Formula & Symmetry & System & Theory & Energy of the cheapest swap of two unlike atoms [eV] \\
\hline
Pt7Zn & Fm-3m & elements: metals & r²SCAN & 0.43 \\